DFT results

HfTiS4 [P21/m] was studied in DFT-r2SCAN, where its atomic volume equals 19 Å³ per atom.

Within MACE-MPA-0+D3(BJ) (machine-learned potential), Sr2HfZrO6 [I4/m] is found to have an atomic volume of 14 Å³ per atom.

CoZnAsBr [R3m] (-2.4% (0001) biaxial strain) was studied in DFT-PBEsol, where its atomic volume equals 19 Å³ per atom.

TaMoRhCo [Pmmm] (P = 7.5 GPa) was studied in PET-OMat-S (machine-learned potential), where its atomic volume equals 14 Å³ per atom.

Within DFT (LDA), Cs2SnBr6 [Fm-3m] is found to have an atomic volume of 32 Å³ per atom.

Within rVV10, CdZnS2 [P-6m2] is found to have an atomic volume of 25 Å³ per atom.

InBAs2 [R3m] was studied in DFT-PBEsol, where its atomic volume equals 20 Å³ per atom.

Within DFT-PBE, Sn3C2Ge [P63mc] is found to have an atomic volume of 21 Å³ per atom.